Q: What does DFT (r2SCAN) give for an SnS-type monolayer of PbSnTe2 (Sn and Te above, Pb and Te below) (zero polar displacement, variable-cell relaxed) (remark: not checked against measurements)?
A: The relative energy (polar phase set to zero) is 9.56 meV per 4-atom cell.

Q: What does HSE06 ΔSCF on r²SCAN+rVV10 geometries give for a C atom (bonded to 2 O, and to O of the surface) of intact adsorbed CO2 on OH-terminated m-HfO2(001) (7.6 bridging OH nm⁻²) (surface coverage 0.95 nm⁻²) (remark: not checked against measurements; a bond of the surface opens)?
A: The C 1s core-level shift with respect to C bound to 2 O atoms in gaseous CO2 is -3.37 eV.

Q: What does r²SCAN+rVV10 give for an isolated slab with 8 metal-atom layers built from bulk P21/c Hf0.5Zr0.5O2 in the (110) orientation (Hf/Zr in alternate layers, double-sided adsorption, 3 NH3 per side, cell area 38 Å²) (remark: not checked against measurements)?
A: The surface stress f along the 5.27 Å cell axis (f > 0 for tension) is -0.53 N/m, the tension-positive surface stress at right angles to the cell's 5.27 Å side is 0.52 N/m and the absolute off-diagonal component of the surface stress tensor, with one axis along the 5.27 Å cell edge is 0.20 N/m.

Task: estimate the RPBE on rescaled rev-vdW-DF2 geometries result for upward diffusion of subsurface fluorine at the Si/Ti-terminated (210) facet of TiSi (axes b < c < a, the most weakly bound atom of an adsorbed layer of 5.1 F atoms/nm² (5 per cell), with the others left on the surface, from its most stable site up to 2.15 Å deep to that on the surface) (remark: not checked against measurements).
Answer: overall activation energy (no ZPE) 0.34 eV

Q: What does HSE06 on r²SCAN geometries give for an In atom (bonded to 4 O; 3.60 Å from the defect) at interstitial H (charge -1; as H on metal; nearest metals Ga at 1.6 Å, Ga at 1.8 Å, Ga at 2.8 Å, In at 3.0 Å and Ga at 3.2 Å) in amorphous In-Ga-Zn oxide (In:Ga:Zn = 1:2:1) (remark: such values missed their lab check, which had only other elements; a learned potential made the glass; usually not the lowest form at this charge)?
A: The QCC C_Q for In-115 is -227 MHz.

Task: estimate the r²SCAN+rVV10 result for CoCp(CO)2 adsorbed on GaN(0001), with NH2 on three in four of the top Ga atoms and NH3 on the rest (undissociated, 0.95 molecules/nm²) (remark: the slab has an unscreened polarization field).
Answer: surface distortion energy 0.01 eV, E_def(adsorbate) 0.00 eV, adsorbate-surface interaction energy E_int at the adsorbed geometry -0.63 eV and nonlocal correlation contribution to the adsorption energy (dispersion) -0.38 eV

Task: estimate the r²SCAN+rVV10 result for a free-standing (001) slab of polar orthorhombic (Pca21) Hf0.5Zr0.5O2 with 6 cation layers (polar axis c, Hf and Zr in alternate planes, 1×2 cell, with 2 × (OH⁻ added on the positive face and H⁺ added on the negative face), doped with 1 Si for Hf per 53 Å² cell, dopants in the outermost cation layer at the polarization's negative face) (remark: not checked against measurements; includes a lasting rearrangement of the host).
Answer: dopant-induced mean bond-vector change of cation layer 1 (layers counted from the polarization's positive face) 0.01 Å, dopant-induced mean bond-vector change of cation layer 2 (layers counted from the polarization's positive face) 0.01 Å, dopant-induced mean bond-vector change of cation layer 3 (layers counted from the polarization's positive face) 0.02 Å, dopant-induced mean bond-vector change of cation layer 4 (layers counted from the polarization's positive face) 0.07 Å, dopant-induced mean bond-vector change of cation layer 5 (layers counted from the polarization's positive face) 0.31 Å and dopant-induced mean bond-vector change of cation layer 6 (layers counted from the polarization's positive face) 0.66 Å

Task: estimate the RPBE result for H diffusing along a symmetric Σ5 (210)[001] tilt boundary in BCC molybdenum (remark: the same calculation in r2SCAN missed its lab check).
Answer: diffusion barrier of interstitial H along [001] 0.27 eV and diffusion barrier of interstitial H along [1-20] 0.71 eV